Calculated properties

We ran r2SCAN on Gd2C2Cl (space group C2/c) and found that its volume is 18.4 Å³/atom. When Li6CdIn (space group Amm2) is calculated with r2SCAN, the reflectance (450 nm) is 66 %, the reflectance (550 nm) is 66 %, the reflectance (633 nm) is 67 % and the reflectance (650 nm) is 67 %.